DFT results

crystal; space group; theory; result; observed
tetragonal Th2O2S; I4/mmm, tetragonal; r²SCAN; "density 9.47 g/cm³; formation energy with respect to competing phases 337 meV per atom; cohesive energy (E_coh) 7.10 eV/atom; electronic DOS g(EF) 0.44 per eV per atom"; -
cubic BaSrIr; F-43m, cubic; r²SCAN+rVV10; "density 7.18 g/cm³; formation energy with respect to competing phases 121 meV per atom; cohesive energy (E_coh) 4.03 eV/atom; electronic DOS g(EF) 0.91 per eV per atom"; -
triclinic Ni4V9O27; P-1, triclinic; r²SCAN+U; "density 4.23 g/cm³; formation energy with respect to competing phases 40 meV per atom"; -
trigonal NaGe10MoTe8Se4; P3m1, trigonal; r²SCAN+rVV10; "density 5.93 g/cm³; cohesive energy (E_coh) 3.42 eV/atom"; -
triclinic VMoAs22Te12Se24; P1, triclinic; r²SCAN+rVV10; "density 5.59 g/cm³; formation energy with respect to competing phases 24 meV per atom; cohesive energy (E_coh) 3.02 eV/atom"; -
filled skutterudite KRu4Sb12; -; r²SCAN; "density 7.69 g/cm³; formation energy with respect to competing phases 9 meV per atom; cohesive energy (E_coh) 3.58 eV/atom; electronic DOS g(EF) 0.89 per eV per atom"; -
tetragonal Na2CaPt2; I4/mmm, tetragonal; r²SCAN; "density 7.72 g/cm³; formation energy with respect to competing phases 228 meV per atom; cohesive energy (E_coh) 3.51 eV/atom; electronic DOS g(EF) 0.23 per eV per atom"; -
ZrSiTe; P4/nmm; r²SCAN; "density 5.87 g/cm³; formation energy with respect to competing phases -36 meV per atom; cohesive energy (E_coh) 5.10 eV/atom; electronic DOS g(EF) 0.23 per eV per atom"; density 6.309 g/cm³ (tetragonal, X-ray density from lattice parameters)